First-principles data

At the PBEsol level, BiPd12Y3 [P4/mmm] shows a near-Fermi-level density of states (DOS, window half-width ≈ 0.4 eV) of 0.461 states/eV per atom.
According to r2SCAN, P substituting for O (site 2 of 2) in Ba3Fe2O5Te [P4/mmm] (1 in 15) (remark: not the ground state; doubtful: the cells may differ in a second way, such as a distortion that only some of them made, so their differences needn't come from the stated change) has a near-Fermi-level density of states (DOS, window half-width ≈ 0.4 eV) of 0.229 states/eV per atom and a spin polarization ratio near the Fermi energy of -41.86 %.